DFT results

Crystal & Symmetry & Method & Result \\
\hline
V$_{4}$Ta$_{2}$C$_{3}$As$_{3}$ & C2/c & r²SCAN & plasma frequency 2.37 eV; rms Fermi velocity 2.45 ×10⁵ m/s; resistivity times mean free path 22.4 ×10⁻¹⁶ Ω m²; lowest plasma frequency 2.25 eV; highest plasma frequency 2.43 eV; resistivity times mean free path along best axis 20.2 ×10⁻¹⁶ Ω m² \\
InRh$_{4}$Mg$_{5}$ & P4/mmm & r²SCAN & field gradient Vzz (In) 0.21 ×10²¹ V/m²; field gradient's asymmetry (In) 0.00; quadrupole coupling size (In) 3.97 MHz; highest NQR line (In) 0.662 MHz \\
Pd$_{2}$V & Immm & r²SCAN & elastic constant (C44) 111 GPa; elastic constant (C55) 44.8 GPa; elastic constant (C66) 113 GPa \\
CaBa$_{2}$O$_{2}$Cl$_{2}$ & I4/mmm & r²SCAN & formation energy -2.99 eV per atom \\